Within rev-vdW-DF2, the reaction Rh(cyclo[CH2CH2CHCHCH2CHCHCH])(Cp)* → Rh(Cp)* + cyclo[CH2CH2CHCHCH2CHCHCH]* on Rh(211) (remark: the barrier may be far too high, as the path may not begin at the reactant's lowest pose) is found to have a length of the breaking Rh-C bond in the transition state of 2.90 Å, an imaginary frequency of the transition state (magnitude, rigid slab) of 98 1/cm, a transition-state net Bader charge of the adsorbate of -0.31 e and a ZPE correction to the forward barrier of -0.06 eV.